Q: What does r²SCAN+U shifted to the HSE06 gap give for FeGa<sub>2</sub>SnO<sub>6</sub> (P1)?
A: The refractive index at 589 nm (nearly perpendicular to the ab plane) is 2.04, the refractive index at 589 nm (at 10° from a) is 2.08 and the refractive index at 589 nm (at 24° from b) is 2.08.

Task: estimate the r²SCAN+rVV10 result for Fr<sub>6</sub>At<sub>2</sub>Br<sub>3</sub> (C2/m).
Answer: volume 60.5 Å³ per atom